Calculated properties

Crystal; Space group; System; Theory; Remark; Result
Be12W; I4/mmm, No. 139; neutral beryllium antisite on the tungsten site, 52-atom cell; HSE06 hybrid DFT; -; electronic density of states near the Fermi level (within about 0.4 eV) 0.111 states/eV per atom
BSi2P; I-42d; (110) surface, 5.3 Å film; HSE06 hybrid DFT; doubtful: the k-mesh, or the interpolation on it, may be too coarse; calculated bandgap 0.0 eV
La2Y2Lu2O9; P-3m1, No. 164; substitutional hafnium on the yttrium site, 1 in 6; r2SCAN+D3(BJ)-ATM; -; substitution energy 1.7 eV
MgPt5Ga; P4/mmm, No. 123; substitutional arsenic on the gallium site, 1 in 4; r2SCAN+SOC; -; electronic density of states near the Fermi level (within about 0.4 eV) 0.670 states/eV per atom